First-principles data

When sulfur-site nitrogen (N_S) in AgCuHgGeS4 (space group I-4, No. 82) is calculated with HSE06 (remark: further charges may be stable), the trap level E_t − E_v (0/−1) is 0.34 eV and the trap depth E_c − E_t (0/−1) is 0.70 eV.

When magnesium-site cobalt (Co_Mg) in Mg3Nb2O8 (space group Cmce, No. 64) (Wyckoff position 8e at (0.25, 0.13, 0.25)) is calculated with HSE06, the trap level E_t − E_v (−1/−2) is 5.76 eV and the trap depth E_c − E_t (−1/−2) is 0.35 eV.